AgW7 [Cmmm, #65] by EAM (force field) => atomic volume 16.2 A^3/atom
Al3In3P4Sb2 [P1, #1], neutral interstitial O (O_i), 24-atom host supercell, chemical potentials taken from the elemental phases by AM05 (remark: doubtful: it includes the strain energy of another functional's geometry) => E_f -1.58 eV
MgO6Sc2Sn [R3, #146], Zn at the Mg position (Zn_Mg), sublattice concentration 1/4 by r²SCAN+D3(BJ) => substitutional energy 3.01 eV
CrRu2 [P63/mmc], (10-10) surface, 10.7 Å film by LDA => density of electronic states g(E) within roughly 0.2 eV on either side of the Fermi level 0.976 states/eV per atom, spin polarization around the Fermi energy 22.69 %, maximum local spin moment 2.190 Bohr magnetons
Ir2La3PtSn3 [P31m, #157], In at the Sn position (In_Sn), sublattice concentration 1/9 by PET-MAD-S 1.6 (machine-learned potential) => substitutional energy 0.11 eV
MnAu14Ge [Amm2], neutral Au vacancy (site 7 of 7), 32-atom cell by r²SCAN+rVV10 => density of electronic states g(E) within roughly 0.4 eV on either side of the Fermi level 0.336 states/eV per atom, spin polarization around the Fermi energy -5.97 %, cell spin magnetic moment 8.667 Bohr magnetons, maximum local spin moment 4.389 Bohr magnetons
AgBa4Zn [P4/mmm, #123], Cd at the Zn position (Cd_Zn), sublattice concentration 1/4 by r2SCAN => substitutional energy -0.29 eV
ordered PtGe0.5Si0.5 [Pmc2_1, #26], neutral missing Pt atom (v_Pt) (site 3 of 4), 32-atom host supercell, chemical potentials taken from the elemental phases by r2SCAN => E_f 1.65 eV
BiMnO3 [Pnma], (001) surface, 5.4 Å film by HSE06 => E_vac − E_CBM 3.38 eV
BLa2Pd6 [R-3m, #166], (0001)-oriented surface, 15.4 Å thick film by SevenNet-0 (machine-learned potential) (remark: doubtful) => surface energy γ 0.72 J m-2
Mo3Se8Ta [Imm2, #44], Sc at the Mo position (Sc_Mo) (site 2 of 2), sublattice concentration 1/6 by r²SCAN+D3(BJ) => substitutional energy -0.23 eV
TlHF2 [I4/mcm], (100) surface, 11.7 Å film by HSE06 => surface energy γ 0.11 J m-2
beta-germanium nitride, Rh at the Ge position (Rh_Ge), sublattice concentration 1/18 by HSE06 => calculated largest energy gap near the Fermi level 1.714 eV, calculated energy gap between occupied and unoccupied states 1.714 eV, cell spin magnetic moment 1 Bohr magnetons
BrI2La [Cmcm, #63], atomically thin sheet, number of layers: 1 by MACE-MPA-0+D3(BJ) (machine-learned potential) => cleavage energy Ecl 0.20 J m-2
CoHfSi2 [Cmcm, #63], (001)-oriented surface, 13.6 Å thick film by r²SCAN+rVV10 => density of electronic states g(E) within roughly 0.2 eV on either side of the Fermi level 0.454 states/eV per atom
Mo2NbPt [P4_2/mmc, #131] by r2SCAN => density of electronic states g(E) within roughly 0.4 eV on either side of the Fermi level 1.077 states/eV per atom
BaS3Te [Pnma, #62] by HSEsol => onset of the high-absorption region (α ≥ 10/μm) 2.982 eV, optical reflectivity at a wavelength of 589 nm 26.26 %, refractive index n (λ = 589 nm) 3.103, imaginary part of the refractive index at 589 nm 0.000, refractive index n (λ = 193 nm) 2.271, imaginary part of the refractive index at 193 nm 1.528
Mo5Ta4 [I4/mmm, #139], Nb at the Ta position (Nb_Ta), sublattice concentration 1/12 by PET-MAD-S 1.6 (machine-learned potential) => substitutional energy 0.10 eV
Cu3GeO4 [Pmn21] by r2SCAN => magnetic moment per atom 0.12 μ_B/atom
Ag5Cu2 [R-3m, #166], (11-20)-oriented surface, 7.0 Å thick film by AM05 (remark: doubtful) => density of electronic states g(E) within roughly 0.2 eV on either side of the Fermi level 0.334 states/eV per atom
Hf2ScSi2 [P4/mbm, #127], (100)-oriented surface, 3.5 Å thick film by r²SCAN+SOC => density of electronic states g(E) within roughly 0.2 eV on either side of the Fermi level 1.214 states/eV per atom
InOPZn [Pmc2_1, #26] by r²SCAN+D3(BJ) => density of electronic states g(E) within roughly 0.4 eV on either side of the Fermi level 0.076 states/eV per atom
HfIn2MgO6 [R3, #146], neutral missing Mg atom (v_Mg), 40-atom supercell by r2SCAN => mean radial shift ⟨Δr⟩ of the defect's first neighbours (negative if inward) 0.178 Å, maximum change in position of a host atom 0.237 Å
InNZr2 [R-3m, #166], (11-20)-oriented surface, 9.8 Å thick film by PBEsol => surface energy γ 1.78 J m-2